First-principles data

Compound; Symmetry; Theory; States at the Fermi level [per eV per atom]
Sr₄Ga₃Sn; Pmm2, orthorhombic; r²SCAN; 0.59
Sm8CrTe13Cl; Cmc21; r2SCAN+rVV10; 0.049
Li4MnU3Se8; R-3m; r²SCAN; 0.19
Sc₄CoNi₂Rh; R3̄m, rhombohedral; r²SCAN; 0.62
LaNi₂Ga₃; P6/mmm, hexagonal; r²SCAN; 0.54
Li₃Pd₄Sb; I4/mmm, tetragonal; r²SCAN; 0.28
WMnRh₆; P4/mmm, tetragonal; r²SCAN; 0.67
V₅Ru₆Pd; Immm, orthorhombic; r²SCAN; 0.72
YMgNi₂; Amm2, orthorhombic; r²SCAN; 0.57
Fe₂NiPt₅; Pbam, orthorhombic; r²SCAN; 0.58
Ag2In8Sn3; C2/m; r²SCAN; 0.37
Ba₃Pd₃In; Cmcm, orthorhombic; r²SCAN; 0.72
Y₃Co₂Si₇; Amm2, orthorhombic; r²SCAN; 0.46
Y₈GaGe₅; I4̄, tetragonal; r²SCAN; 0.52
La₄Ag₂In₅; P2/m, monoclinic; r²SCAN; 0.79
Sr₆Mn₃RuO₁₄; Amm2, orthorhombic; r2SCAN+U; 0.081